Simulation summary

Task: estimate the DFT-HSE06 result for a Te substitutional on O (Te_O) in α-quartz SiO₂ (space group P3₂21, trigonal) (most stable geometry for each charge state) (remark: not checked against measurements).
Answer: minimum principal component of the elastic dipole tensor for q = 0 (positive = expansive) 4.4 eV, intermediate principal elastic dipole component, charge 0 (sign convention: positive = expansive) 9.1 eV and elastic dipole tensor, max. principal value (q = 0, > 0 for expansion) 17.7 eV

Task: estimate the rev-vdW-DF2//r2SCAN+rVV10 result for CF₄ adsorbed on a bare Cu₂O(111) slab (molecular adsorbate, areal density 0.81 nm⁻²) (remark: not checked against measurements; the surface is metastable, as it has a lower form).
Answer: adsorbate binding energy E_b (more negative = stronger binding) -0.14 eV